DFT results

Crystal & Symmetry & System & Theory & Enthalpy of solution of Ru substituting for Fe [eV] & Heat of solution of ruthenium on the iron sublattice at the solubility limit [eV] & Volume change per Ru atom substituting for Fe [Å³] \\
\hline
FeAlSi2 & Cmcm & dilute Ru solute & r2SCAN & -1.65 & 0.62 & 6.6 \\